compound	system	theory	remark	E(adsorbed products) − E(separated reactants) [eV]
amorphous HfO$_{2}$ film surface with an areal OH density of 6.7/nm²	reaction OctPO3H2 → C8H18O3P* + H* (by O-H scission; OctPO3H2 = octylphosphonic acid), simulation cell cross-section 2.39 nm²	HSE06-D3(BJ)//r2SCAN+rVV10	not checked against measurements; one patch of a glass that a learned potential made	-3.09
clean ruthenium (0001) surface	reaction [C6H9]* + RuO4 → [C6H9]O2RuO2* at a full inhibitor layer of 1-hexyne (bound by BuCCH → C6H9* + ½ H2; 6.3 per nm²), less one molecule per cell,, simulation cell cross-section 1.57 nm²	r2SCAN+rVV10	not checked against measurements	-2.48